orthorhombic TaNb4N5 in Amm2, No. 38, C_N (site 3 of 5), with 10% carbon by DFT (LDA) -> density of states within about 0.4 eV of the Fermi level 0.260 states/eV per atom
Sn5Si2Ge in I-42m by DFT-PBEsol -> density of states within about 0.4 eV of the Fermi level 0.059 states/eV per atom, energy of mixing from SiGe3 and Sn3Si in the P-4m2 structure 8.180 meV/atom
MoRe3S4Te4 in R3m, Br substituting for S (next to 3 Re), 1 in 8 by DFT-PBE -> density of states within about 0.4 eV of the Fermi level 0.218 states/eV per atom
Ta3AlC2 MAX phase by DFT (LDA) -> density of states within about 0.4 eV of the Fermi level 0.197 states/eV per atom
tetragonal LaFeSi in P4/nmm, No. 129, neutral La_Fe, periodic cell with 24 atoms by DFT-PBE -> density of states within about 0.4 eV of the Fermi level 0.845 states/eV per atom, spin polarisation near the Fermi level -5.34 %, net spin moment of the cell 1.762 μB, largest spin moment on one atom 0.735 μB
trigonal Ga2AlPSb2 in P3m1, No. 156, As_Sb (next to 1 Al and 3 Ga), site fraction 1/8 by SCAN -> density of states within about 0.4 eV of the Fermi level 0.043 states/eV per atom
orthorhombic Ti2NbVN4 in Pmmm, No. 47, H_N (next to 2 Nb and 4 Ti), with 12.5% hydrogen by DFT-PBE -> density of states within about 0.4 eV of the Fermi level 0.566 states/eV per atom
trigonal Ga2AlN2P in P3m1, No. 156, Zn_Al (3-fold site), site fraction 1/6 by DFT-PBEsol -> density of states within about 0.4 eV of the Fermi level 0.062 states/eV per atom
rhombohedral ScNbCS in R3m, No. 160, B_C, with 25% boron by DFT (LDA) -> density of states within about 0.4 eV of the Fermi level 0.400 states/eV per atom
rhombohedral TiTaC2 in R-3m, No. 166 by DFT-PBEsol -> density of states within about 0.4 eV of the Fermi level 0.291 states/eV per atom
monoclinic PtSSe in C2/m, No. 12, Sb_S, site fraction 1/12 by DFT-PBE -> density of states within about 0.4 eV of the Fermi level 0.205 states/eV per atom
orthorhombic CoMg2Zn2O5 in Imm2, No. 44 by LAK (remark: doubtful) -> density of states within about 0.4 eV of the Fermi level 0.201 states/eV per atom, spin polarisation near the Fermi level -99.83 %